First-principles data

compound  space group  theory  real part ε$_{1}$ of the complex permittivity for 633 nm light  dielectric loss factor ε″ at 633 nm wavelength
CaCu2Au4  I4/mmm  r²SCAN  -11  13
LaIr$_{2}$Zn$_{4}$  #136  r²SCAN  0.79  24
ScPtSn  P-62c  r²SCAN  9.4  22
Ca3Ir4Ga4  I-43m  r²SCAN  -2.1  8.0
CsBaHg$_{4}$  #191  r²SCAN  0.36  13
Mg$_{5}$Zr$_{3}$  #123  r²SCAN  -29  23
ErGa$_{2}$  #191  r²SCAN  5.8  17
Sc$_{3}$AgAl$_{3}$Si$_{2}$  #189  r²SCAN  3.0  23
Y6CoIn2  Fm-3m  r²SCAN  -0.48  20
Sn$_{2}$GeTe$_{3}$  #71  r²SCAN+rVV10  -32  40
Zr5Si3  I4/mcm  r²SCAN  2.9  14
TaNbMoRh  #99  r²SCAN  5.5  42